* TiSnSe4 (C2/m, #12): PBE+D3(BJ) mean spacing of the layers 5.801 Å
* GeSi2O6 (C2, #5), neutral Vac(Ge), calculated in a cell of 36 atoms: PBE net spin moment of the cell 3.999 μB, largest spin moment on one atom 0.738 μB
* Au3AgIn (P3m1, #156), neutral Vac(Au) (next to 2 Ag, 6 Au and 3 In), 30-atom cell, μ_i = μ_i(pure element): PBEsol (remark: doubtful) formation energy 0.8 eV
* FeNiB (Ima2, #46): PW91 density of states within about 0.2 eV of the Fermi level 0.803 states/eV per atom, spin polarisation near the Fermi level -33.31 %, largest spin moment on one atom 1.729 μB
* InGaAl2N4 (P-42m, #111), Pb(Ga), 1-in-4 replacement: PBEsol substitution energy 3.7 eV
* Ga3PAs2 (P3m1, #156), neutral P(Ga) (site 3 of 6), 36-atom cell, μ_i = μ_i(pure element): PET-OMat-S (machine-learned potential) formation energy 2.3 eV
* Ga2AlAs3 (Imm2, #44), neutral Vac(Ga), 30-atom cell, μ_i = μ_i(pure element): PET-OMAD-S (machine-learned potential) formation energy 3.3 eV
* MgO (R-3m), neutral Li interstitial, under -2.4% of biaxial strain in the (111) plane, 32-atom cell: PBE+D3 (remark: doubtful) net spin moment of the cell 0.000 μB, largest spin moment on one atom 0.000 μB